Simulation summary

* Co4Hf2Si3Ge (space group Amm2): SevenNet-l3i5 (machine-learned potential) transverse acoustic velocity v_T in polycrystalline form 2.444 km/s, Debye temperature Θ_D from the average sound velocity 342.9 K
* Cd2SnSe2S2 (space group P1): PET-OMAD-S (machine-learned potential) transverse acoustic velocity v_T in polycrystalline form 1.723 km/s, Debye temperature Θ_D from the average sound velocity 192.3 K
* barium silver iodide (BaAgI3) (space group C2/m): PBEsol transverse acoustic velocity v_T in polycrystalline form 1.204 km/s, Debye temperature Θ_D from the average sound velocity 118.5 K
* HfZn3Al2Ga (space group C2/m): SevenNet-0 (machine-learned potential) transverse acoustic velocity v_T in polycrystalline form 2.149 km/s, Debye temperature Θ_D from the average sound velocity 272.1 K
* Co4Ni6CuRu (space group I4/mmm): SevenNet-0 (machine-learned potential) transverse acoustic velocity v_T in polycrystalline form 2.608 km/s, Debye temperature Θ_D from the average sound velocity 389.9 K
* ordered Mg0.5Cd0.5Te0.25Se0.75 (space group C2): MACE-MPA-0 (machine-learned potential) transverse acoustic velocity v_T in polycrystalline form 1.827 km/s, Debye temperature Θ_D from the average sound velocity 196.0 K
* potassium sodium iodide (K2NaI3) (space group Immm): PBEsol transverse acoustic velocity v_T in polycrystalline form 1.427 km/s, Debye temperature Θ_D from the average sound velocity 139.1 K
* TiV2Nb2Cr2 (space group C2/m): MACE-MPA-0 (machine-learned potential) transverse acoustic velocity v_T in polycrystalline form 2.359 km/s, Debye temperature Θ_D from the average sound velocity 324.3 K